First-principles data

r²SCAN+rVV10 gives substitutional Mg on the Ti site (Mg_Ti) (10-fold site) in Cu4 Ti3 in I4/mmm (1 out of 15) an average DOS within approximately ±0.4 eV of the Fermi level of 0.495 states/eV per atom, a spin polarization around the Fermi energy of 2.54 %, a net spin magnetic moment per cell of 0.970 μB and a maximum local spin moment of 0.207 μB.
r²SCAN predicts that Bi1 Br1 Ca1 Se2 in C2/m has an atomic volume of 31 Å3/atom.